Calculated properties

According to BLYP, a (100)-oriented surface of monoclinic HgSn3SbAs (space group No. 11) (8.7 Å thin film) has a theoretical energy gap of 0.0 eV.
At the r2SCAN+SOC level, the (10-10) surface of Ca6Pd2Ge (space group P-62m) (13.4 Å film) shows a vacuum work function of 2.8 eV.
According to r2SCAN, orthorhombic CaGa2Al (space group No. 62) has a lattice constant a of 7.344 Å, a cell parameter along the b axis of 4.098 Å, a unit-cell parameter c of 11.21 Å, a D_calc of 4.067 g/cm^3, a ⟨d_NN⟩ of 2.659 Å and a minimum nearest-neighbour distance of 2.473 Å.
At the PBEsol level, a (110)-oriented surface of tetragonal ordered Mg0.5Zn0.5La (space group No. 123) (5.3 Å thin film) shows a surface energy σ of 0.9 J m-2.